DFT results

| crystal | space group | case | functional | shortest boron-silicon distance [Å] | shortest boron-tantalum distance [Å] | distance from B to the nearest ideal Si lattice site [Å] | site-to-site distance d for the B jump [Å] |
|---|---|---|---|---|---|---|---|
| TaSi2 | P6222 | B migration by the interstitial mechanism, at the highest saddle for diffusion in three dimensions, B next to 1 Si and 1 Ta | r²SCAN | 1.81 | 1.99 | 1.17 | 3.24 |